Simulation summary

* Ba3MgSn3 in C2/m, 119Sn Mössbauer spectrum: r²SCAN average isomer shift relative to CaSnO₃ or SnO₂ 1.97 mm/s
* C₆H₅O₇PSSn₂ in P-1, triclinic, Sn-119 Mossbauer data: r²SCAN+rVV10 average isomer shift relative to CaSnO₃ or SnO₂ 3.44 mm/s
* Ca₂RhPtSn₄ in Amm2, orthorhombic, Sn-119 Mossbauer data: r²SCAN average isomer shift relative to CaSnO₃ or SnO₂ 1.93 mm/s
* Ba₂LaPd₄Sn₃ in P-4m2, tetragonal, Sn-119 Mossbauer data: r²SCAN average isomer shift relative to CaSnO₃ or SnO₂ 1.85 mm/s